Calculated properties

Formula	System	Theory	Remark	Defect level (+1/0) above EV of a-SiO₂ [eV]	Conduction band minimum of amorphous SiO₂ minus the (+1/0) charge transition level [eV]
C vacancy near the interface of SiO2 on 4H-SiC(11-20)	2.2 Å into the 4H-SiC from interface 2, at a site bonded to 4 Si	DFT-HSE06	one site in one model; the defect moves or rebonds away from this site; this method missed its lab check	3.77	3.71